r²SCAN on r²SCAN+rVV10 geometries run on Ru(0001)-(2×2) with 0.25 ML of O in hcp sites, intact adsorbed thiophene, at a coverage of 0.99/nm² (remark: partly dissociated, with a bond stretched by over 18%; a bond of the surface opens) finished: electron work function (EWF) with adsorbate = 4.51 eV
r²SCAN on r²SCAN+rVV10 geometries run on pristine iridium (111) substrate, adsorbed product of the step HfCl4 → HfCl3* + Cl*, at a coverage of 0.98/nm² (remark: the product may have lower forms) finished: electron work function (EWF) with adsorbate = 5.64 eV
r²SCAN on r²SCAN+rVV10 geometries run on clean RuAl(110) surface, reacted SiMe2Cl2 (split into C2H6Si (on Ru) and 2 × Cl (on Al and Ru)), at a coverage of 1.00/nm² (remark: other products may be lower) finished: electron work function (EWF) with adsorbate = 4.53 eV
r²SCAN on r²SCAN+rVV10 geometries run on Mo(110)-(2×1) with 0.5 ML of O in threefold hollow sites, intact adsorbed SiHMe3, at a coverage of 0.89/nm² (remark: at best metastable, as a reacted form is lower) finished: electron work function (EWF) with adsorbate = 4.23 eV